Calculated properties

- Ti substituting for Ni at the (111) twin boundary in MnP-type NiSi, 0.88 solute atoms per nm²: r²SCAN (remark: not checked against measurements) segregation energy from the same sort of site in bulk NiSi (negative if bound) (most stable site) -1.51 eV